HSE12s run on MoPt2Ni (P4/mmm) (remark: doubtful: differences from other cells or methods may come from unequal k-meshes, smearings or other settings; without LO-TO splitting) finished: highest zone-center phonon = 254 cm-1
HISS+SOC run on Li2Ga2SeS3 (C2) finished: calculated band gap = 4.49 eV